Calculated properties

NaHFCl in R3m, (11-20) surface, 10.2 Å film / PBE / specific surface energy: 0.1 J/m^2
rhombohedral ordered Cd₀.₅Hg₀.₅S₀.₅Te₀.₅ in R3m, P_S center, sublattice concentration 1/7 / PBEsol / unit cell dimension a: 4.340 Å / c: 21.60 Å / avg. dopant–NN distance (4 neighbors): 2.476 Å / lattice volume change on a per-atom basis: -0.556 %